Simulation summary

α-alumina, N–Si defect pair (N_O–Si_Al), charge -1, spin 1/2, about C1 symmetry, nucleus: O with 3 Al at 1.79 to 1.91 Å, 2.37 Å from the atom with the most spin by HSE06 (remark: this charge is never the stable one) → smallest-magnitude principal value of the ¹⁷O hyperfine tensor -71.7 MHz, principal component of A(¹⁷O) with the second-largest magnitude -71.8 MHz, ¹⁷O HFC principal value Aii (greatest in magnitude) -101 MHz, core-polarization contribution to the ¹⁷O isotropic hyperfine coupling constant 6.48 MHz